CrB-type tantalum monoboride (100), 8.2 Å film / BEEF-vdW / D(E) averaged from about 0.2 eV below to about 0.2 eV above E<sub>F</sub> 0.619 states/eV per atom
SnAg<sub>5</sub>, (010)-oriented slab, about 9 Å thick ({110} on the underlying cubic axes), with Au for the outermost Ag / DFT (PBEsol) / D(E) averaged from about 0.2 eV below to about 0.2 eV above E<sub>F</sub> 0.271 states/eV per atom
ordered W<sub>1.5</sub>Mo<sub>0.5</sub>Cr (101) (space group P4/mmm), 8.7 Å film / DFT (r2SCAN) / D(E) averaged from about 0.2 eV below to about 0.2 eV above E<sub>F</sub> 0.894 states/eV per atom
CoCrP2 (space group P21/m), (001) surface, 5.8 Å film / HSE03 / D(E) averaged from about 0.2 eV below to about 0.2 eV above E<sub>F</sub> 0.176 states/eV per atom / spin polarization P close to the Fermi level 54.63 % / largest single-site spin moment (m<sub>max</sub>) 2.854 Bohr magnetons
Zn<sub>4</sub>AuPt<sub>3</sub> (110) (space group P4/mmm), 6.0 Å film / r²SCAN+SOC (remark: doubtful) / D(E) averaged from about 0.2 eV below to about 0.2 eV above E<sub>F</sub> 0.391 states/eV per atom
TaRh2 (space group Cmcm), (010) surface, 11.9 Å film / DFT (PBEsol) / D(E) averaged from about 0.2 eV below to about 0.2 eV above E<sub>F</sub> 0.761 states/eV per atom
Al<sub>4</sub>RhRu<sub>3</sub> (space group P4/mmm) / rev-vdW-DF2 / D(E) averaged from about 0.2 eV below to about 0.2 eV above E<sub>F</sub> 0.604 states/eV per atom
Ti2VGe6 (space group C222), (001) surface, 20.0 Å film / MS-PBEl / D(E) averaged from about 0.2 eV below to about 0.2 eV above E<sub>F</sub> 0.529 states/eV per atom
ordered W<sub>0.5</sub>Mo<sub>0.5</sub>, (111)-oriented slab, about 7 Å thick, with Ta for the outermost W / optB86b-vdW / D(E) averaged from about 0.2 eV below to about 0.2 eV above E<sub>F</sub> 0.762 states/eV per atom
Sc<sub>2</sub>Sb, (101)-oriented slab, about 7 Å thick, with Y for the outermost Sc / hybrid DFT (HSE06) / D(E) averaged from about 0.2 eV below to about 0.2 eV above E<sub>F</sub> 1.011 states/eV per atom
MoTi<sub>3</sub>C<sub>3</sub>N (11-20) (space group R3m), 6.0 Å film / r²SCAN+SOC / D(E) averaged from about 0.2 eV below to about 0.2 eV above E<sub>F</sub> 0.503 states/eV per atom
GaZn<sub>2</sub>Rh (0001) (space group P6<sub>3</sub>/mmc), 15.8 Å film / HSE12s / D(E) averaged from about 0.2 eV below to about 0.2 eV above E<sub>F</sub> 0.412 states/eV per atom
AuNiBaP (100) (space group P4/nmm), 7.7 Å film / HISS / D(E) averaged from about 0.2 eV below to about 0.2 eV above E<sub>F</sub> 0.449 states/eV per atom
ZrYGe (100) (space group P4/nmm), 12.4 Å film / vdW-DF-cx / D(E) averaged from about 0.2 eV below to about 0.2 eV above E<sub>F</sub> 1.054 states/eV per atom
InSc<sub>4</sub>GeC<sub>2</sub> (11-20) (space group P-6m2), 4.9 Å film / DFT (LDA) (remark: doubtful) / D(E) averaged from about 0.2 eV below to about 0.2 eV above E<sub>F</sub> 0.424 states/eV per atom
Ti3Ir2In3 (space group P-62m), (10-10) surface, 6.3 Å film / DFT (r2SCAN) / D(E) averaged from about 0.2 eV below to about 0.2 eV above E<sub>F</sub> 0.748 states/eV per atom